Calculated properties

| compound | system | functional | remark | result |
|---|---|---|---|---|
| aqueous-phase Si–F bond breaking induced by the OH⁻ ion in SiH(SiH3)2–F (model cluster for halogen-etched silicon) | 3 added explicit waters, c(etchant) = 1 mol/L, along the associative path | r2SCAN-D4/SMD//B3LYP-D4 | this method missed its lab check; in ωB97M-V/SMD it lies below a neighboring minimum, so is no barrier from that side | G(TS1) − ΣG(isolated reactants) at 25 °C (Si–O bond formation and 2 H transfers) 26.9 kJ/mol |
| aqueous SiH(SiH3)2–Cl + F⁻ reaction (Si–Cl scission, cluster model of Si after halogen etching) | 3 added explicit waters, c(etchant) = 1 mol/L, along the associative path | ωB97M-V/C-PCM//B3LYP-D4 | this method missed its lab check; no saddle was found, so a constrained structure stands in for it; in ωB97M-V/SMD it lies below a neighboring minimum, so is no barrier from that side | G_rel of the 1st TS (forming Si–F bond, 25 °C, zero at separated reactants) 35.9 kJ/mol |
| aqueous cleavage of the Ge-O bond of GeF3-OSiH3 (a cluster model of SiGe's oxide) by H2O2 (keeping its O-O bond) | 3 added explicit waters, c(etchant) = 1 mol/L, along the associative path | r2SCAN-D4/SMD//B3LYP-D4 | this method missed its lab check; no saddle was found, so a constrained structure stands in for it | relative Gibbs energy of TS1 (Ge-O bond forming and H transfer, 25 °C, separated reactants taken as zero) 32.9 kJ/mol |
| hydrolytic Si–O scission by H3O⁺(aq) in Si(OH)3-OPO(OH)2 (PSG cluster model) | 3 added explicit waters, c(etchant) = 1 mol/L, along the associative path | ωB97M-V/SMD//B3LYP-D4 | this method missed its lab check; in ωB97M-V/SMD it lies below a neighboring minimum, so is no barrier from that side; probably too high, as the hydronium must stay beside the bond | G_rel of the 1st TS (forming Si–O bond, 25 °C, zero at separated reactants) 38.5 kJ/mol; Gibbs free energy change from the isolated reactants to the second transition state (hydrogen transfer) at 25 °C 53.8 kJ/mol; free energy of the third transition state (Si-O bond breaking) with respect to the isolated reactants at 25 °C 55.0 kJ/mol |
| Si–C scission (cluster: SiF3-CH3, model for: low-k OSG, etchant: aq. HF2⁻) | 6 added explicit waters, c(etchant) = 1 mol/L, along the associative path | r2SCAN-D4/SMD//B3LYP-D4 | this method missed its lab check; no saddle was found, so a constrained structure stands in for it | relative Gibbs energy of TS1 (Si-F bond forming and H transfer, 25 °C, separated reactants taken as zero) 40.9 kJ/mol |
| wet chemical oxidation of the Si-Ge bond in SiGe (cluster model SiH2(OH)-GeH3) by aqueous H2O2 | reactants plus 3 explicit H2O, etchant conc. 1 M, multistep oxidative route | LC-ωPBE-D3(BJ)/SMD//B3LYP-D4 | this method missed its lab check; in ωB97M-V/SMD it lies below a neighboring minimum, so is no barrier from that side | G(TS1) − ΣG(isolated reactants) at 25 °C (Si–O bond formation and 2 H transfers) 74.8 kJ/mol; G_rel of the 2nd TS (2 H transfers, T = 25 °C, zero at isolated reactants) 76.0 kJ/mol |
| aqueous cleavage of the B-O bond of [B(OH)F2-OSiH3]⁻ (a cluster model of borosilicate glass) by F⁻ | 3 additional explicit water molecules, 1 M etchant, dissociative pathway | ωB97M-V/C-PCM//B3LYP-D4 | this method missed its lab check; no saddle was found, so a constrained structure stands in for it; in ωB97M-V/SMD it lies below a neighboring minimum, so is no barrier from that side; continuum solvation is poor at so high a charge | Gibbs energy of the first transition state relative to the separated reactants (B-O breaks, 25 °C) 123.3 kJ/mol; relative free energy of TS2 at 25 °C (B-F bond formation, separated reactants taken as zero) 121.5 kJ/mol |
| aqueous oxidation of the Si-C bond of Si(OSiH3)3-CH3 (a cluster model of a low-k organosilicate) by peracetic acid | reactants plus 3 explicit H2O, etchant conc. 1 M, multistep oxidative route | ωB97M-V/SMD//B3LYP-D4 | this method missed its lab check; in ωB97M-V/SMD it lies below a neighboring minimum, so is no barrier from that side | G(TS1) − ΣG(isolated reactants) at 25 °C (Si–O bond formation and 3 H transfers) 93.2 kJ/mol |
| aqueous etching reaction in which HF acts with H3PO4 to split the Si–N bond of Si(NH2)2(OH)-NHSiH3 (a model cluster for Si3N4) | reactants plus 3 explicit H2O, preformed etchant complex conc. 1 M, associative mechanism | r2SCAN-D4/SMD//B3LYP-D4 | this method missed its lab check; the vibrations don't confirm a saddle | G_rel of the 1st TS (forming Si–F bond, 25 °C, zero at separated reactants) 5.1 kJ/mol |
| aqueous-phase scission of the silicon–germanium bond in SiH2(GeH3)-GeH3 (a molecular model for SiGe) by NH3 | 3 more waters included explicitly, 1 mol dm⁻³ etchant, proceeds directly with no adduct | ωB97M-V/C-PCM//B3LYP-D4 | this method missed its lab check; no saddle was found, so a constrained structure stands in for it | Gibbs energy at 25 °C of transition state 1 (Si–N formation with Si–Ge scission) with respect to the infinitely separated reactants 124.4 kJ/mol |
| aqueous cleavage of the Si-Ge bond of Si(OSiH3)3-GeH3 (a cluster model of SiGe under its native oxide) by F⁻ | 3 added explicit waters, c(etchant) = 1 mol/L, along the associative path | ωB97M-V/SMD//B3LYP-D4 | this method missed its lab check; in ωB97M-V/SMD it lies below a neighboring minimum, so is no barrier from that side | G_rel of the 1st TS (forming Si–F bond, 25 °C, zero at separated reactants) 38.9 kJ/mol |
| HF-promoted aqueous Si–Br hydrolysis in SiH(SiH3)2–Br (a model cluster for Si after halogen etching) | 3 added explicit waters, c(etchant) = 1 mol/L, along the associative path | LC-ωPBE-D3(BJ)/SMD//B3LYP-D4 | this method missed its lab check; no saddle was found, so a constrained structure stands in for it | G_rel of the 1st TS (forming Si–O bond, 25 °C, zero at separated reactants) 32.9 kJ/mol |
| Ge–Si oxidation reaction between HO2⁻ and the GeF3–SiH3 molecular cluster model of SiGe in aqueous solution | reactants plus 3 explicit H2O, etchant conc. 1 M, multistep oxidative route | r2SCAN-D4/SMD//B3LYP-D4 | this method missed its lab check; no saddle was found, so a constrained structure stands in for it; in ωB97M-V/SMD it lies below a neighboring minimum, so is no barrier from that side | Gibbs energy of the first transition state relative to the separated reactants (Si-O forms and Ge-Si breaks, 25 °C) 7.1 kJ/mol |
| the aqueous cleavage of the Si-N bond of Si(OH)3-NHSiH3 (a cluster model of silicon nitride) by H2O2 (keeping its O-O bond) | 3 further explicit waters, etchant at 1 mol/L, associative path | PBE0-D3(BJ)/SMD//B3LYP-D4 | this method missed its lab check; in ωB97M-V/SMD it lies below a neighboring minimum, so is no barrier from that side | relative Gibbs energy of TS1 (Si-O bond forming and H transfer, 25 °C, separated reactants taken as zero) 81.1 kJ/mol; Gibbs free energy change from the isolated reactants to the second transition state (hydrogen transfer) at 25 °C 75.7 kJ/mol |
| Ge-O bond-breaking step in wet etching of GeO2 (modeled by the Ge(OH)3-OGe(OH)3 cluster) by liquid water | associative pathway in pure water, 3 extra explicit H2O | PBE0-D3(BJ)/SMD//B3LYP-D4 | this method missed its lab check; in ωB97M-V/SMD it lies below a neighboring minimum, so is no barrier from that side | G_rel of the 1st TS (forming Ge–O bond, 25 °C, zero at separated reactants) 29.0 kJ/mol; Gibbs free energy change from the isolated reactants to the second transition state (hydrogen transfer) at 25 °C 39.6 kJ/mol; G_rel of the 3rd TS (H transfer, T = 25 °C, zero at separated reactants) 38.2 kJ/mol |
| Si–C bond cleavage in the SiC or SiCO cluster model SiF3-CH2SiH3 by F⁻ in aqueous solution | 3 added explicit waters, c(etchant) = 1 mol/L, along the associative path | ωB97M-V/SMD//B3LYP-D4 | this method missed its lab check; no saddle was found, so a constrained structure stands in for it; in ωB97M-V/SMD it lies below a neighboring minimum, so is no barrier from that side | G_rel of the 1st TS (forming Si–F bond, 25 °C, zero at separated reactants) 30.7 kJ/mol |
| Cl⁻-mediated splitting of Al(OH)2(H2O)-NHAl(OH)2(H2O) (AlN model cluster) at its Al–N bond under aqueous conditions | extra explicit waters: 3, etchant: 1 M, path: new group binds to the metal first | r2SCAN-D4/SMD//B3LYP-D4 | this method missed its lab check; in ωB97M-V/SMD it lies below a neighboring minimum, so is no barrier from that side; includes the metal's uptake of water; the metal may hold too few waters; forms with a further bridge, which can be much lower, were left out | G_rel of the 1st TS (forming Al–Cl bond, 25 °C, zero at separated reactants) 7.0 kJ/mol |
| aqueous-phase scission of the scandium–oxygen bond in Sc(OH)F(H2O)-OSc(OH)2(H2O) (a molecular model for Sc2O3) by HCl | extra explicit H2O: 3, etchant: 1 mol/L, preassociated, pathway: metal binds incoming ligand first | ωB97M-V/C-PCM//B3LYP-D4 | this method missed its lab check; the vibrations don't confirm a saddle; includes the metal's uptake of water; the metal may hold too few waters; forms with a further bridge, which can be much lower, were left out | G_rel of the 1st TS (forming Sc–Cl bond, 25 °C, zero at separated reactants) -111.4 kJ/mol |
| wet-etch reaction in which liquid water breaks the Si-Si bond of silicon modeled as a Si(OH)3-SiH2OH cluster | associative pathway in pure water, 3 extra explicit H2O | LC-ωPBE-D3(BJ)/SMD//B3LYP-D4 | this method missed its lab check; in ωB97M-V/SMD it lies below a neighboring minimum, so is no barrier from that side | G(TS1) − ΣG(isolated reactants) at 25 °C (Si–O bond formation and 2 H transfers) 82.7 kJ/mol; Gibbs free energy change from the isolated reactants to the second transition state (hydrogen transfer) at 25 °C 83.1 kJ/mol |
| aqueous cleavage of the Si-N bond of Si(OH)2-NH in the ring Si(OH)2NH(SiH2NH) (a cluster model of silicon nitride) by HF with H3O⁺ | reactants plus 3 explicit H2O, preformed etchant complex conc. 1 M, associative mechanism | LC-ωPBE-D3(BJ)/SMD//B3LYP-D4 | this method missed its lab check; in ωB97M-V/SMD it lies below a neighboring minimum, so is no barrier from that side | G(TS1) − ΣG(isolated reactants) at 25 °C (Si–F bond formation and 2 H transfers) -3.3 kJ/mol |
| aqueous oxidation of the Si-Si bond of Si(OSiH3)3-SiH3 (a cluster model of silicon under its native oxide) by HO2⁻ | reactants plus 3 explicit H2O, etchant conc. 1 M, multistep oxidative route | r2SCAN-D4/SMD//B3LYP-D4 | this method missed its lab check; no saddle was found, so a constrained structure stands in for it | G_rel of the 1st TS (forming Si–O bond, 25 °C, zero at separated reactants) 33.9 kJ/mol |
| aqueous-phase scission of the silicon–germanium bond in SiH(SiH3)2-GeH3 (a molecular model for SiGe) by HF | 3 added explicit waters, c(etchant) = 1 mol/L, along the associative path | PBE0-D3(BJ)/SMD//B3LYP-D4 | this method missed its lab check; in ωB97M-V/SMD it lies below a neighboring minimum, so is no barrier from that side | G(TS1) − ΣG(isolated reactants) at 25 °C (Si–F bond formation and 2 H transfers) 75.9 kJ/mol; G_rel of the 3rd TS (H transfer, T = 25 °C, zero at separated reactants) 109.1 kJ/mol |
| the aqueous cleavage of the Si-O bond of Si(OSiH3)2(OH)-OSiH3 (a cluster model of SiO2) by H2O2 (keeping its O-O bond) | 3 further explicit waters, etchant at 1 mol/L, associative path | LC-ωPBE-D3(BJ)/SMD//B3LYP-D4 | this method missed its lab check; in ωB97M-V/SMD it lies below a neighboring minimum, so is no barrier from that side | relative Gibbs energy of TS1 (Si-O bond forming and H transfer, 25 °C, separated reactants taken as zero) 73.9 kJ/mol |
| the aqueous cleavage of the Si-Si bond of SiH2F-SiH3 (a cluster model of silicon) by water | 3 further explicit waters, in pure water, associative path | ωB97M-V/C-PCM//B3LYP-D4 | this method missed its lab check; in ωB97M-V/SMD it lies below a neighboring minimum, so is no barrier from that side | G(TS1) − ΣG(isolated reactants) at 25 °C (Si–O bond formation and 2 H transfers) 70.6 kJ/mol |